diamond cubic Si [Fd-3m], vacancy of Si next to interstitial O, charge -1, spin 1/2, about C2v symmetry, nucleus: Si with 4 Si at 2.36 to 2.37 Å, 3.97 Å from the atom with the most spin, mean of 2 alike by r²SCAN on HSE06 geometries -> Voronoi spin population of the atom 0.026 electrons
diamond-cubic germanium [Fd-3m, #227], V_Ge-Oᵢ associate, at the measured lattice, charge -1, spin 1/2, about Cs symmetry, nucleus: Ge with 4 Ge at 2.45 to 2.49 Å, 7.51 Å from the atom with the most spin by PBEsol on HSE06 geometries (remark: probably depends on the cell's size; sensitive to the k-mesh) -> Voronoi spin population of the atom 0.019 electrons